ordered Ta0.25Nb0.75Zn3 (No. 187); DFT (PBEsol) (remark: doubtful: the cell and its end members may not have kept one structure); excess enthalpy over a mechanical mixture of P-6m2 TaZn3 and P-6m2 NbZn3 0.765 meV atom⁻¹